Calculated properties

| Compound | Space group | Case | Functional | Result |
|---|---|---|---|---|
| AlCu2Ti | No. 216 | on the lattice of TiCu2Ga | r2SCAN | lowest optical phonon at the zone centre (negative if imaginary) 173.2 cm⁻¹; electron-phonon coupling constant λ 0.407; electrons' mean free path at 300 K 4.379 nm |
| BC4CuN4 | No. 215 | - | PBEsol | lowest optical phonon at the zone centre (negative if imaginary) 89.28 cm⁻¹; mean electronic relative permittivity 3.265; long-wavelength refractive index (mean over directions) 1.807; birefringence (extraordinary less ordinary index) 0.000 |